Simulation summary

Calculations on a (100)-oriented SnSi2Ge3 surface (I-4m2, No. 119) (H-terminated 8.2 Å slab) with HSE06@PBE yield a theoretical band gap of 1.49 eV.
With rev-vdW-DF2, we obtain for a (10-10)-oriented LiAuSn2 surface (P-3m1, No. 164) (d_slab = 15.0 Å) a density of states within about 0.2 eV of the Fermi level of 0.436 states/eV per atom.
With HSE06@PBE, we obtain for a (11-20)-oriented InGaAlN3 surface (P3m1, No. 156) (d_slab = 4.9 Å) a theoretical band gap of 1.88 eV.
Calculations on a (100)-oriented Mg2CdO3 surface (C2/m, No. 12) (d_slab = 19.8 Å) with PBEsol yield an electron affinity of 3.03 eV.
With PBEsol, we obtain for Zr2Hf4C5N (C2, No. 5) (remark: doubtful: it includes the strain energy of another functional's geometry) an energy of mixing from ZrHf2N3 and ZrHf2C3 in the Immm structure of -36.90 meV/atom.
With LDA, we obtain for ordered Na0.5K0.5Cl (R-3m, No. 166) (remark: doubtful: it includes the strain energy of another functional's geometry) a formation energy of -2.02 eV per atom.
With AM05, we obtain for In replacing Ge (In_Ge) in B20 CoGe (P213, No. 198) (1/16 substitution) (remark: doubtful: the moment doesn't fit the electron count, so bands are partly filled on this k-mesh) a theoretical gap between filled and empty levels of 0.000 eV.
With r2SCAN, we obtain for a (11-20)-oriented Pb5SSe2Te2 surface (R3m, No. 160) (d_slab = 6.6 Å) a surface energy of 0.44 J/m².